HfO2 (Pca21), W on Hf's site, charge -3, spin 1/2, about C1 symmetry, nucleus: Hf with 7 O at 2.06 to 2.20 Å, 3.48 Å from the atom with the most spin | HSE06 (remark: hardly checked against measurements for such a metal; the electron may be partly the host's own; the isotropic part lacks core polarization) | isotropic hyperfine coupling constant of ¹⁷⁷Hf: 12.3 MHz | ¹⁷⁷Hf anisotropic hyperfine parameter b (A∥ = a + 2b): 0.39 MHz